DFT results

1. isolated Cr atom on F–Si(111) with one F bonded to every outermost Si atom: transition-state theory on PBEsol with r²SCAN+rVV10's prefactor (remark: the same calculation in r2SCAN+rVV10 missed its lab check on barriers; an idealized termination) hopping rate per path in the easiest direction at 25 °C 7.2e+10 s⁻¹, hopping rate per path in the easiest direction at 100 °C 1.6e+11 s⁻¹